Simulation summary

We ran HSE06 on LaBiIn2O6 (P-6m2) and found that its calculated energy band gap is 2.41 eV. We ran MACE-MPA-0 (machine-learned potential) on CaLaFe4Ge4 (P4/mmm) (remark: doubtful: it relaxed to a cell whose proportions differ from the given one's by over 8%; without LO-TO splitting) and found that its top zone-centre optical mode is 202 1/cm. We ran PBEsol on Ca2AgPt3 (R-3m) and found that its near-Fermi-level density of states (DOS, window half-width ≈ 0.2 eV) is 0.570 states/eV per atom, its modulus of rigidity (Hill average) is 55.87 GPa, its aggregate Young's modulus Y (VRH) is 146.3 GPa, its elastic constant C11 is 225.8 GPa, its elastic constant C12 is 91.33 GPa and its elastic constant C13 is 78.58 GPa. When Co3Pt2PdNi2 (Pmmm) is calculated with EAM (force field), the atomic volume is 12.3 Å3/atom.